DFT results

When ZnHg2STe2 [P3m1] is calculated with SG4 (remark: without LO-TO splitting), the highest optical phonon frequency at Γ is 253 1/cm.
We ran MACE-MPA-0 (machine-learned potential) on Fe2CoNi9 [P4/mmm] (remark: without LO-TO splitting) and found that its highest optical phonon frequency at Γ is 266 1/cm.
We ran PET-OMat-S (machine-learned potential) on W2Fe3P [P63/mmc] (remark: without LO-TO splitting) and found that its highest optical phonon frequency at Γ is 445 1/cm.
When rhombohedral Ti2V3Fe [R-3m] is calculated with SevenNet-0 (machine-learned potential) (remark: without LO-TO splitting), the highest optical phonon frequency at Γ is 293 1/cm.
We ran PET-OMat-S (machine-learned potential) on cubic LuLi6Se8 [Fm-3m] (remark: without LO-TO splitting) and found that its highest optical phonon frequency at Γ is 408 1/cm.
We ran PET-MAD-S 1.6 (machine-learned potential) on tetragonal BaLiSeF [P4/nmm] (remark: without LO-TO splitting) and found that its highest optical phonon frequency at Γ is 396 1/cm.
When tetragonal FeIr8 [I4/mmm] is calculated with DFT (PBEsol) (remark: without LO-TO splitting), the highest optical phonon frequency at Γ is 216 1/cm.
We ran PET-OMat-S (machine-learned potential) on tetragonal Y3PdCd2 [P4/mmm] (remark: without LO-TO splitting) and found that its highest optical phonon frequency at Γ is 163 1/cm.
When rhombohedral BiMoN2 [R-3m] is calculated with MACE-MPA-0 (machine-learned potential) (remark: doubtful: it relaxed to a cell whose proportions differ from the given one's by over 8%; without LO-TO splitting), the highest optical phonon frequency at Γ is 349 1/cm.
We ran PET-OMat-S (machine-learned potential) on rhombohedral MnAlBSnO6 [R3] (remark: without LO-TO splitting) and found that its highest optical phonon frequency at Γ is 1035 1/cm.
When trigonal Pt2Al3 [P-3m1] is calculated with r2SCAN meta-GGA (remark: without LO-TO splitting), the highest optical phonon frequency at Γ is 361 1/cm.
We ran PET-OMat-S (machine-learned potential) on cubic Ru2CoSn [F-43m] (remark: without LO-TO splitting) and found that its highest optical phonon frequency at Γ is 197 1/cm.